DFT results

| crystal | symmetry | system | functional | density of states within about 0.4 eV of the Fermi energy [states/eV per atom] |
|---|---|---|---|---|
| As3 B6 In1 N4 | Imm2, #44 | -2.4% biaxial strain in the (010) plane, other dimensions held | GFN1-xTB (tight binding) | 0.067 |